At the r2SCAN+rVV10 level, a substrate-free SnO2 film (tetragonal rutile, P42/mnm) with (101) orientation and 2 layers of cations (adsorbate-free) (remark: not checked against measurements) shows a mean cation Bader charge in cation layer 1 (counted from the surface, mean of both faces) of 2.47 e.